Simulation summary

At the HISS+SOC level, the tetragonal KInTe2(100) surface (space group I4/mcm, tetragonal) (12.8 Å film) shows an E_vac − E_CBM of 3.72 eV.